Computed values

We ran DD-PBE0 on HSE06 geometries on Ge on Si's site next to a vacancy of C in 4H-SiC (space group P63mc) (4H polytype, charge -1, spin 1/2, on the hexagonal site of C and the hexagonal site of Si, about C1 symmetry, nucleus: C with 4 Si at 1.88 to 1.91 Å, 1.91 Å from the atom with the most spin) and found that its ¹³C Fermi contact term a is 45.7 MHz, its axial component b of the carbon-13 hyperfine tensor (A∥ = a + 2b) is 4.71 MHz and its net spin within the atom's Voronoi cell is 0.059 electrons.